Calculated properties

## KLa₅V₂O₁₃ (C2/m)
HSE06 results
calculated band gap: 4.41 eV

## RbCeSi₂O₆ (C2/c)
HSE06 results
calculated band gap: 4.42 eV

## Cu₂O₂F (I4/mmm)
r²SCAN results
calculated band gap: 0.00 eV

## Ga3PSe3 (Pmn21)
HSE06 results
calculated band gap: 1.66 eV